First-principles data

| Crystal | Case | Method | Remark | Result |
|---|---|---|---|---|
| reaction AlH(Me-amd)* → Al(Me-amd)* + H* on Al/Cu-terminated η2-CuAl(001) (axes b < c < a) | Me-amd: N,N'-dimethylacetamidinate | harmonic transition-state theory on optB88-vdW//rev-vdW-DF2 | the same calculation in rev-vdW-DF2 missed its lab check on barriers; the barrier may be too low, as DFT didn't follow the whole path | log10(k$_f$/s⁻¹) at 200 °C -0.9; log10(k$_f$/s⁻¹) at 300 °C 1.9; log10(k$_f$/s⁻¹) at 400 °C 3.9; log10 of the reverse rate constant in s⁻¹ at 300 °C, per site at unit coverages 7.5 |
| the second transition state in the aqueous cleavage of the Si-O bond of SiH2(SiH3)-OH (a cluster model of silicon) by water | 3 further explicit waters, in pure water, associative path; at this point: Si-O breaks and 2 H transfers | ωB97M-V/SMD//B3LYP-D4 | - | Wiberg bond index of the Si–O bond to the leaving group 0.46; IAO charge on the central Si atom 0.87 e; q$_{IAO}$(leaving O) -0.90 e |
| aqueous-phase scission of the silicon–oxygen bond in Si(GeH$_3$)$_3$-OH (a molecular model for SiGe) by H$_3$PO$_4$ | 3 extra explicit H2O, [etchant] = 1 M, direct route, no adduct | LC-ωPBE-D3(BJ)/SMD//B3LYP-D4 | this method missed its lab check | ΔG$_{RC}$ relative to isolated reactants (T = 25 °C) 20.0 kJ/mol; ΔG(TS) relative to separated reactants (Si–O formation, Si–O scission, H transfer, 25 °C) 63.6 kJ/mol; ΔG of the product complex vs. separated reactants (25 °C) 5.7 kJ/mol |
| amorphous indium gallium zinc oxide with an atomic ratio of In:Ga:Zn = 5:1:6 | In atom (bonded to 5 O; 3.54 Å from the defect) at two interstitial H from a split H2 (charge 0; as one H on metal and a hydroxyl; the metals nearest to either H are Zn at 1.7 Å, Zn at 1.8 Å, In at 2.7 Å, Zn at 2.7 Å and Zn at 2.7 Å) | DFT (r2SCAN) | not checked against measurements; a learned potential made the glass; with the core hole its sign may differ | In 1s XPS binding energy shift (initial-state approximation) referenced to the mean of all In sites in the defect-free film -0.03 eV; initial-state In 1s core-level binding energy shift relative to the same atom in the defect-free structure 0.01 eV |
| Ni atom inserted into amorphous SiOCN containing 11% H | q = +1, E$_F$ = E$_g$/2 above the VBM, average of the lowest-energy sites of all cells | r2SCAN+rVV10 on r2SCAN geometries | not checked against measurements; the glass is a bond-switching model | formation energy in the Ni-rich limit (bulk Ni reference) 2.37 eV; solution energy referenced to the isolated Ni atom -2.48 eV |
| hydrolysis of the Ge-Ge bond in GeH$_2$(GeH$_3$)-GeH$_3$ (a cluster model of germanium) in aqueous solution | direct mechanism in pure water, no adduct, 6 extra explicit H2O | r2SCAN-D4/SMD//B3LYP-D4 | this method missed its lab check; the change with temperature is unreliable; rough, as its top isn't a saddle; ωB97M-V's barriers for Ge and SiGe are far above those from measured etch rates | per-bond log10 TST rate (rate in s⁻¹) in water alone at T = 80 °C -12.0; per-bond log10 TST rate (rate in s⁻¹) in water alone at T = 160 °C -9.0 |
| WS$_2$ 6-layer stack, stacking order AbA CaC AbA CaC AbA BcB (bottom to top) | sites labeled bottom to top, uppercase for anions and lowercase for cations | r2SCAN+rVV10 | not checked against measurements | CBM weight on layer 5 from the bottom 14 %; CBM weight on layer 6 from the bottom 3 % |
| the gas-phase protolysis NbCl5 + CH3SH → Nb(CH3S)Cl4 + HCl | - | PW6B95-D3(BJ)//ωB97X-D3(BJ) | the same calculation in ωB97M-V missed its lab check on activation energies | Δ‡H at 298 K (singlet PES, referenced to separated reactants) 9.4 kJ/mol |